Calculated properties

| Formula | Symmetry | System | Theory | Remark | Result |
|---|---|---|---|---|---|
| Si0.5Ge0.5(100)-(2×1) with the single dangling bond of every dimer atom passivated by H | - | band of the symmetric C-H stretch of CH3 bonded to Si (3 modes per cell) at the reacting site after the step Si-H* + SiMe3(NMe2) → Si-SiMe3* + HNMe2, computational cell 1.2 nm² in area | r2SCAN+rVV10 | one random arrangement of the alloy; the product may have lower forms | harmonic wavenumber (intensity-weighted mean) 3007 cm-1; anharmonic wavenumber (Morse estimate) 2878 cm-1; harmonic wavenumber with D in place of H 2160 cm-1 |
| gaseous RuHCl2⁻ | - | triplet, anion of: dichlorohydridoruthenium | ωB97X-D3(BJ) | - | harmonic wavenumber (mode 1 of 6 in ascending order) 106 cm-1; harmonic wavenumber (mode 2 of 6 in ascending order) 109 cm-1; harmonic wavenumber (mode 3 of 6 in ascending order) 288 cm-1; harmonic wavenumber (mode 4 of 6 in ascending order) 336 cm-1; harmonic wavenumber (mode 5 of 6 in ascending order) 527 cm-1; harmonic wavenumber (mode 6 of 6 in ascending order) 2134 cm-1 |
| diamond cubic silicon | Fd-3m | pair made of substitutional C and a Cl interstitial defect, charge -1, Cs but nearly C3v symmetry, local vibrational mode: the 2nd highest of 3 | DFT-r2SCAN | - | harmonic wavenumber 721 cm-1; harmonic wavenumber (64-site cell, one k-point) 697 cm-1; harmonic wavenumber (¹³C in place of ¹²C at the defect's C) 699 cm-1; harmonic wavenumber (³⁰Si in place of ²⁸Si at a Si 1.90 Å from the defect's C) 718 cm-1 |
| amorphous SiO2 with 4.1 OH per nm² | - | band of the rock of CH3 bonded to N (mixed with the antisymmetric N-C stretch of CH3 bonded to N; the 4th highest in wavenumber of 6 such; one mode per cell) at the reacting site after the step O-H* + SiMe2(NMe2)2 → O-SiMe(NMe2)2* + CH4, 1.5 nm² cell | rev-vdW-DF2 | such values missed their lab check in r2SCAN+rVV10; one small patch, and a learned potential made the glass; the product may have lower forms | harmonic wavenumber 1029 cm-1 |